1. SrFeTeO6 [C2, No. 5]: Boltzmann equation in r²SCAN share of the lattice thermal conductivity that is tunnelling between modes at 300 K by the Boltzmann equation in r2SCAN 3.22 %, mean width of the phonons, as a share of their frequency, at 300 K by the Boltzmann equation in r2SCAN 1.65 %
2. AlSe [P63/mmc]: Boltzmann equation in r²SCAN+rVV10 share of the lattice thermal conductivity that is tunnelling between modes at 300 K by the Boltzmann equation in r2SCAN 0.00 %, ratio of the best direction's lattice thermal conductivity to the worst's at 300 K by the Boltzmann equation in r2SCAN 17.69, lattice thermal conductivity in its worst direction at 300 K by the Boltzmann equation in r2SCAN 1.99 W/(m K), mean width of the phonons, as a share of their frequency, at 300 K by the Boltzmann equation in r2SCAN 0.60 %, mean lattice thermal conductivity at 300 K by the Boltzmann equation in r2SCAN 24.12 W/(m K)
3. chalcopyrite copper aluminum diselenide: Boltzmann equation in r²SCAN share of the lattice thermal conductivity that is tunnelling between modes at 300 K by the Boltzmann equation in r2SCAN 1.96 %, ratio of the best direction's lattice thermal conductivity to the worst's at 300 K by the Boltzmann equation in r2SCAN 1.09, lattice thermal conductivity in its worst direction at 300 K by the Boltzmann equation in r2SCAN 5.56 W/(m K), mean width of the phonons, as a share of their frequency, at 300 K by the Boltzmann equation in r2SCAN 1.75 %, mean lattice thermal conductivity in r2SCAN at 300 K 5.7 W/(m K)
4. TlAc3O6 [Cmc21]: Boltzmann equation in r²SCAN share of the lattice thermal conductivity that is tunnelling between modes at 300 K by the Boltzmann equation in r2SCAN 9.88 %, ratio of the lattice thermal conductivity in r2SCAN at 300 K in the best direction to that in the worst 1.53, lattice thermal conductivity in r2SCAN at 300 K in the worst direction 2.42 W/(m K), mean width of the phonons, as a share of their frequency, in r2SCAN at 300 K 2.6 %, mean lattice thermal conductivity at 300 K by the Boltzmann equation in r2SCAN 2.86 W/(m K)
5. kesterite CZTSe: Boltzmann equation in r²SCAN share of the lattice thermal conductivity that is tunnelling between modes at 300 K by the Boltzmann equation in r2SCAN 1.86 %, mean width of the phonons, as a share of their frequency, at 300 K by the Boltzmann equation in r2SCAN 2.54 %
6. Sr2Ga2S5 [Pbca, No. 61]: Boltzmann equation in r²SCAN share of the lattice thermal conductivity that is tunnelling between modes at 300 K by the Boltzmann equation in r2SCAN 19.13 %, ratio of the best direction's lattice thermal conductivity to the worst's at 300 K by the Boltzmann equation in r2SCAN 1.32, lattice thermal conductivity in its worst direction at 300 K by the Boltzmann equation in r2SCAN 1.28 W/(m K), mean width of the phonons, as a share of their frequency, at 300 K by the Boltzmann equation in r2SCAN 2.17 %, mean lattice thermal conductivity in r2SCAN at 300 K 1.54 W/(m K)
7. Tl2Cd5Se8 [I-4m2, No. 119]: Boltzmann equation in r²SCAN+rVV10 share of the lattice thermal conductivity that is tunnelling between modes at 300 K by the Boltzmann equation in r2SCAN 4.81 %, ratio of the best direction's lattice thermal conductivity to the worst's at 300 K by the Boltzmann equation in r2SCAN 1.23, lattice thermal conductivity in its worst direction at 300 K by the Boltzmann equation in r2SCAN 2.14 W/(m K), mean width of the phonons, as a share of their frequency, at 300 K by the Boltzmann equation in r2SCAN 2.29 %, mean lattice thermal conductivity in r2SCAN with dispersion forces at 300 K 2.31 W/(m K)
8. kesterite-type Ag2ZnGeS4: Boltzmann equation in r²SCAN share of the lattice thermal conductivity that is tunnelling between modes at 300 K by the Boltzmann equation in r2SCAN 17.04 %, ratio of the best direction's lattice thermal conductivity to the worst's at 300 K by the Boltzmann equation in r2SCAN 1.21, lattice thermal conductivity in its worst direction at 300 K by the Boltzmann equation in r2SCAN 0.63 W/(m K), mean width of the phonons, as a share of their frequency, at 300 K by the Boltzmann equation in r2SCAN 4.19 %, mean lattice thermal conductivity at 300 K by the Boltzmann equation in r2SCAN 0.72 W/(m K)
9. arsenopyrite-type RuSbTe [P21/c]: Boltzmann equation in r²SCAN share of the lattice thermal conductivity that is tunnelling between modes at 300 K by the Boltzmann equation in r2SCAN 0.60 %, ratio of the best direction's lattice thermal conductivity to the worst's at 300 K by the Boltzmann equation in r2SCAN 1.12, lattice thermal conductivity in its worst direction at 300 K by the Boltzmann equation in r2SCAN 16.41 W/(m K), mean width of the phonons, as a share of their frequency, at 300 K by the Boltzmann equation in r2SCAN 0.24 %, mean lattice thermal conductivity in r2SCAN at 300 K 17.56 W/(m K)
10. ZrSiTe4 [Cmc21]: Boltzmann equation in r²SCAN+rVV10 share of the lattice thermal conductivity that is tunnelling between modes at 300 K by the Boltzmann equation in r2SCAN 1.00 %, ratio of the best direction's lattice thermal conductivity to the worst's at 300 K by the Boltzmann equation in r2SCAN 7.41, lattice thermal conductivity in r2SCAN with dispersion forces at 300 K in the worst direction 1.17 W/(m K), mean width of the phonons, as a share of their frequency, in r2SCAN with dispersion forces at 300 K 1.3 %, mean lattice thermal conductivity at 300 K by the Boltzmann equation in r2SCAN 4.29 W/(m K)
11. Sc2Ti2O7 [C2/m, No. 12]: Boltzmann equation in r²SCAN share of the lattice thermal conductivity that is tunnelling between modes at 300 K by the Boltzmann equation in r2SCAN 8.29 %, ratio of the best direction's lattice thermal conductivity to the worst's at 300 K by the Boltzmann equation in r2SCAN 1.20, lattice thermal conductivity in its worst direction at 300 K by the Boltzmann equation in r2SCAN 6.34 W/(m K), mean width of the phonons, as a share of their frequency, at 300 K by the Boltzmann equation in r2SCAN 2.86 %, mean lattice thermal conductivity in r2SCAN at 300 K 6.77 W/(m K)
12. ordered Ga0.5Al0.5P [P-4m2, No. 115]: Boltzmann equation in r²SCAN share of the lattice thermal conductivity that is tunnelling between modes at 300 K by the Boltzmann equation in r2SCAN 0.10 %, ratio of the best direction's lattice thermal conductivity to the worst's at 300 K by the Boltzmann equation in r2SCAN 1.32, lattice thermal conductivity in r2SCAN at 300 K in the worst direction 43.3 W/(m K), mean width of the phonons, as a share of their frequency, at 300 K by the Boltzmann equation in r2SCAN 0.44 %, mean lattice thermal conductivity at 300 K by the Boltzmann equation in r2SCAN 52.56 W/(m K)
13. zinc peroxide [Pa-3, No. 205]: Boltzmann equation in r²SCAN share of the lattice thermal conductivity that is tunnelling between modes at 300 K by the Boltzmann equation in r2SCAN 3.49 %, ratio of the best direction's lattice thermal conductivity to the worst's at 300 K by the Boltzmann equation in r2SCAN 1.00, lattice thermal conductivity in r2SCAN at 300 K in the worst direction 12.9 W/(m K), mean width of the phonons, as a share of their frequency, at 300 K by the Boltzmann equation in r2SCAN 2.34 %, mean lattice thermal conductivity at 300 K by the Boltzmann equation in r2SCAN 12.86 W/(m K)
14. BiAl2Se4 [P4/nnc, No. 126]: Boltzmann equation in r²SCAN+rVV10 share of the lattice thermal conductivity that is tunnelling between modes at 300 K by the Boltzmann equation in r2SCAN 5.06 %, ratio of the best direction's lattice thermal conductivity to the worst's at 300 K by the Boltzmann equation in r2SCAN 2.00, lattice thermal conductivity in its worst direction at 300 K by the Boltzmann equation in r2SCAN 2.45 W/(m K), mean width of the phonons, as a share of their frequency, at 300 K by the Boltzmann equation in r2SCAN 1.11 %, mean lattice thermal conductivity at 300 K by the Boltzmann equation in r2SCAN 3.27 W/(m K)
15. Ga3AlN4 [Cm]: Boltzmann equation in r²SCAN share of the lattice thermal conductivity that is tunnelling between modes at 300 K by the Boltzmann equation in r2SCAN 0.07 %, ratio of the best direction's lattice thermal conductivity to the worst's at 300 K by the Boltzmann equation in r2SCAN 1.31, lattice thermal conductivity in its worst direction at 300 K by the Boltzmann equation in r2SCAN 121.35 W/(m K), mean width of the phonons, as a share of their frequency, at 300 K by the Boltzmann equation in r2SCAN 0.30 %, mean lattice thermal conductivity in r2SCAN at 300 K 139.75 W/(m K)
16. In2TeSe4 [I4/m, No. 87]: Boltzmann equation in r²SCAN+rVV10 share of the lattice thermal conductivity that is tunnelling between modes at 300 K by the Boltzmann equation in r2SCAN 2.38 %, ratio of the best direction's lattice thermal conductivity to the worst's at 300 K by the Boltzmann equation in r2SCAN 1.34, lattice thermal conductivity in its worst direction at 300 K by the Boltzmann equation in r2SCAN 2.94 W/(m K), mean width of the phonons, as a share of their frequency, at 300 K by the Boltzmann equation in r2SCAN 1.91 %, mean lattice thermal conductivity at 300 K by the Boltzmann equation in r2SCAN 3.27 W/(m K), mean lattice thermal conductivity in r2SCAN with dispersion forces at 300 K in grains of 50 nm 1.7 W/(m K)
17. MgMoN2 [P63/mmc, No. 194]: Boltzmann equation in r²SCAN share of the lattice thermal conductivity that is tunnelling between modes at 300 K by the Boltzmann equation in r2SCAN 0.25 %, ratio of the lattice thermal conductivity in r2SCAN at 300 K in the best direction to that in the worst 2.21, lattice thermal conductivity in r2SCAN at 300 K in the worst direction 30.48 W/(m K), mean width of the phonons, as a share of their frequency, in r2SCAN at 300 K 0.4 %, mean lattice thermal conductivity at 300 K by the Boltzmann equation in r2SCAN 54.98 W/(m K)
18. PbDy2Te4 [P2/m, No. 10]: Boltzmann equation in r²SCAN share of the lattice thermal conductivity that is tunnelling between modes at 300 K by the Boltzmann equation in r2SCAN 9.38 %, ratio of the lattice thermal conductivity in r2SCAN at 300 K in the best direction to that in the worst 1.73, lattice thermal conductivity in r2SCAN at 300 K in the worst direction 0.79 W/(m K), mean width of the phonons, as a share of their frequency, in r2SCAN at 300 K 3.2 %, mean lattice thermal conductivity at 300 K by the Boltzmann equation in r2SCAN 1.09 W/(m K)
19. CaMg2As2 [P-3m1, No. 164]: Boltzmann equation in r²SCAN share of the lattice thermal conductivity that is tunnelling between modes at 300 K by the Boltzmann equation in r2SCAN 1.34 %, ratio of the best direction's lattice thermal conductivity to the worst's at 300 K by the Boltzmann equation in r2SCAN 1.23, lattice thermal conductivity in its worst direction at 300 K by the Boltzmann equation in r2SCAN 5.97 W/(m K), mean width of the phonons, as a share of their frequency, at 300 K by the Boltzmann equation in r2SCAN 1.03 %, mean lattice thermal conductivity at 300 K by the Boltzmann equation in r2SCAN 6.87 W/(m K), mean lattice thermal conductivity in r2SCAN at 300 K in grains of 20 nm 2.96 W/(m K)
20. Zn2OS [I-42d]: Boltzmann equation in r²SCAN share of the lattice thermal conductivity that is tunnelling between modes at 300 K by the Boltzmann equation in r2SCAN 0.97 %, ratio of the best direction's lattice thermal conductivity to the worst's at 300 K by the Boltzmann equation in r2SCAN 1.07, lattice thermal conductivity in its worst direction at 300 K by the Boltzmann equation in r2SCAN 20.62 W/(m K), mean width of the phonons, as a share of their frequency, at 300 K by the Boltzmann equation in r2SCAN 1.40 %, mean lattice thermal conductivity in r2SCAN at 300 K 21.1 W/(m K)
21. ScGaTe3 [Cmc21, No. 36]: Boltzmann equation in r²SCAN+rVV10 share of the lattice thermal conductivity that is tunnelling between modes at 300 K by the Boltzmann equation in r2SCAN 1.93 %, ratio of the best direction's lattice thermal conductivity to the worst's at 300 K by the Boltzmann equation in r2SCAN 7.60, lattice thermal conductivity in its worst direction at 300 K by the Boltzmann equation in r2SCAN 0.75 W/(m K), mean width of the phonons, as a share of their frequency, at 300 K by the Boltzmann equation in r2SCAN 1.41 %, mean lattice thermal conductivity at 300 K by the Boltzmann equation in r2SCAN 3.34 W/(m K)
22. strontium tellurate [Pbcn, No. 60]: Boltzmann equation in r²SCAN share of the lattice thermal conductivity that is tunnelling between modes at 300 K by the Boltzmann equation in r2SCAN 7.00 %, ratio of the best direction's lattice thermal conductivity to the worst's at 300 K by the Boltzmann equation in r2SCAN 2.19, lattice thermal conductivity in its worst direction at 300 K by the Boltzmann equation in r2SCAN 1.80 W/(m K), mean width of the phonons, as a share of their frequency, at 300 K by the Boltzmann equation in r2SCAN 1.80 %, mean lattice thermal conductivity in r2SCAN at 300 K 3 W/(m K)
23. rock-salt calcium telluride: Boltzmann equation in r²SCAN+rVV10 share of the lattice thermal conductivity that is tunnelling between modes at 300 K by the Boltzmann equation in r2SCAN 0.46 %, ratio of the best direction's lattice thermal conductivity to the worst's at 300 K by the Boltzmann equation in r2SCAN 1.00, lattice thermal conductivity in its worst direction at 300 K by the Boltzmann equation in r2SCAN 11.61 W/(m K), mean width of the phonons, as a share of their frequency, at 300 K by the Boltzmann equation in r2SCAN 1.23 %, mean lattice thermal conductivity at 300 K by the Boltzmann equation in r2SCAN 11.61 W/(m K), mean lattice thermal conductivity in r2SCAN with dispersion forces at 300 K in grains of 20 nm 3.48 W/(m K)
24. La3GaTe2 [Fddd, No. 70]: Boltzmann equation in r²SCAN share of the lattice thermal conductivity that is tunnelling between modes at 300 K by the Boltzmann equation in r2SCAN 6.98 %, mean width of the phonons, as a share of their frequency, at 300 K by the Boltzmann equation in r2SCAN 0.54 %